Computed values

With GFN1-xTB (tight binding), we obtain for B2 N1 P1 (P4̄m2) (uniaxially strained by -1% along [001]) a ΔE vs. the undeformed cell of 1.080 meV atom⁻¹ and a longitudinal stress in uniaxial tension (+) or compression (−) of -3.883 GPa.

With PET-MAD-S 1.6 (machine-learned potential), we obtain for C15 ZrZn2 (Fd-3m) (-1% uniaxial strain along [001]) a ΔE vs. the undeformed cell of 0.957 meV atom⁻¹ and a longitudinal stress in uniaxial tension (+) or compression (−) of -1.833 GPa.